Ne_i in Hg3ZnSe4 (I-42m) was studied in r2SCAN+rVV10, where its interstitial neon binding energy equals -0.71 eV, its V(host + one Ne atom) − V(host) equals 8.6 Å3 and its change in total magnetic moment of the cell on adding one Ne atom equals 0.00 μB.